DFT results

dissociation of adsorbed N2H4 into adsorbed NH2NH and H on Mo(110) with 2.3 preadsorbed Cp ligands per nm², 1.75 nm² cell
functional: harmonic transition-state theory on r2SCAN+rVV10//rev-vdW-DF2
remark: the same calculation in rev-vdW-DF2 missed its lab check on clean surfaces' barriers; the barrier may be too high, as the path starts above the reactants' lowest state
log10 of the forward rate constant in s⁻¹ (200 °C): 8.0
log10 of the forward rate constant in s⁻¹ (300 °C): 8.8
log10 of the forward rate constant in s⁻¹ (400 °C): 9.4
log10 of the backward rate constant in s⁻¹ (300 °C, per site at unit coverages): -5.7